## the reaction MoO(PhEt)* → MoO* + PhEt* on Mo(321), PhEt: ethylbenzene
RPBE//rev-vdW-DF2 results
reaction barrier measured from the adsorbed reactant: 0.52 eV

## reaction CH3C(CH2)C(CH2)(CH3)O* → dmbd* + O* on Ru(0001), dmbd: 2,3-dimethylbutadiene
rev-vdW-DF2 results
remark: this method missed its lab check
reaction barrier measured from the adsorbed reactant: 0.40 eV